First-principles data

monoclinic HfO2 (P2_1/c), Ti(Hf)-V(O), charge -1, spin 1/2, on the O site with 3 Hf at a mean 2.08 Å, about C1 symmetry, nucleus: O with 3 Hf at 2.10 to 2.22 Å and 1 Ti at 2.19 Å, 2.19 Å from the atom with the most spin / hybrid DFT (HSE06) / ¹⁷O isotropic hyperfine coupling constant: 3.10 MHz / electron–nuclear dipolar coupling constant T for ¹⁷O (A∥ = A_iso + 2T): 1.81 MHz / ¹⁷O NQCC: 0.92 MHz / EFG asymmetry parameter η: 0.61 / Voronoi spin population of the atom: 0.015 electrons / p-projected spin magnetization within the atom's PAW sphere: -0.003 electrons